Computed values

Q: What does DFT-r2SCAN give for an O atom (neighbours Ga at 1.80 Å (which has 4 O), Zn at 1.96 Å (4 O), Zn at 1.99 Å (5 O); 3.98 Å from the defect) at an O vacancy holding one H (charge -1; as H on metal; the missing O was bonded to 2 In and 2 Zn; nearest metals In at 1.7 Å, Zn at 1.9 Å, In at 2.1 Å, Zn at 2.4 Å and Ga at 3.4 Å) in a-InGaZnO$_{4}$ cooled at a rate of 3 × 10¹² K/s (remark: such values missed their lab check; a learned potential made the glass; it may ionize in a larger cell; metals trap two of the electrons, and in HSE06 such forms are almost never as stable as charge +1)?
A: The ¹⁷O NMR quadrupolar coupling parameter C_Q is -4.61 MHz and the electric-field-gradient (EFG) asymmetry η is 0.86.

Task: estimate the HSE06 on r²SCAN geometries result for an O atom (bonded to 3 In and 1 Ga at 1.93 to 2.29 Å) in a-In-Ga-O (cation ratio In:Ga = 3:1) (pristine structure from quench run 5) (remark: such values missed their lab check; a learned potential made the glass).
Answer: ¹⁷O NMR quadrupolar coupling parameter C_Q 1.80 MHz

Q: What does HSE06 on r²SCAN geometries give for an O atom (bonded to 4 Zn at 1.91 to 2.07 Å) in a-In-Zn-O (cation ratio In:Zn = 1:2) (pristine structure from quench run 6) (remark: such values missed their lab check; a learned potential made the glass)?
A: The ¹⁷O NMR quadrupolar coupling parameter C_Q is 2.12 MHz.

Q: What does HSE06 on r²SCAN geometries give for an O atom (bonded to 1 In and 2 Ga; 3.77 Å from the defect) at interstitial H (charge -1; as a hydroxyl; nearest metals Ga at 2.3 Å, Ga at 2.4 Å, In at 2.7 Å, In at 2.8 Å and In at 3.0 Å) in a-In–Ga–Zn–O with cation ratio In:Ga:Zn = 2:3:1 (remark: such values missed their lab check; a learned potential made the glass; metals trap two of the electrons, and in HSE06 such forms are almost never as stable as charge +1; includes a lasting rearrangement of the glass)?
A: The ¹⁷O NMR quadrupolar coupling parameter C_Q is 4.42 MHz.